Simulation summary

According to r²SCAN+rVV10, InGaS2 [R3m] has a mean atomic volume of 23.9 Å³ per atom.
According to r²SCAN+rVV10, sulvanite-type Cu3NbTe4 has an E_form of -0.33 eV per atom.
According to hybrid DFT (HSE06), AlCu2InTe4 [I-4] has an E_form of -0.47 eV per atom.
At the r²SCAN+rVV10 level, Sb2Sr2Zn [P-6m2] shows a theoretical Eg of 0.00 eV.
At the DFT (r2SCAN) level, diiodine hexaoxide [R-3] shows a mean atomic volume of 12.7 Å³ per atom.
At the r²SCAN+D4 level, LiN3Ti [R-3m] shows a mass per unit volume of 3.35 g cm⁻³.
At the r²SCAN+rVV10 level, Cs3HgAsS [P63mc] shows a mass per unit volume of 3.96 g cm⁻³, an E_hull (compound itself excluded from the hull) of 137 meV atom⁻¹ and a cohesive energy Ec of 2.27 eV per atom.
At the r²SCAN+rVV10 level, Br9Cs3Sn2 [P-3m1] shows a mean atomic volume of 35.9 Å³ per atom.
At the r²SCAN+rVV10 level, B2O6Sn3 [R-3c] shows an effective hole mass mh* along the direction of largest mass of 5.17 m_0, a splitting between the top two valence bands at the VBM of 0.00 eV, a smallest splitting between the lowest and next conduction bands near the conduction band minimum of 0.00 eV, a minimum splitting between the top two valence bands near the VBM of 0.00 eV, a magnitude of the exchange splitting of the conduction band edge of 0.00 eV and an energy separation between the VBM and the opposite-spin valence band edge of 0.00 eV.
According to DFT (r2SCAN), NbRu2ScTe2 [P-4m2] has an electronic dielectric constant of 16.79, a lowest optic-mode frequency ω_opt,min of 111 1/cm, a highest zone-centre phonon wavenumber with the longitudinal-optical (LO) correction of 287 1/cm, a refractive index for light polarised along the slowest principal axis of 4.14 and an average transverse effective charge of ruthenium of -6.16 e.
According to r²SCAN, from the optical spectrum, ThSbTe [P4/nmm] has a free-carrier plasma energy of 4.23 eV.
At the r²SCAN+rVV10 level, beta-lithium gallate shows an E_form of -2.25 eV per atom.